Computed values

Compound	Space group	Method	Electrical resistivity at 300 K [micro-ohm cm]
Pt2BeSi3	P-4m2	r2SCAN	23.0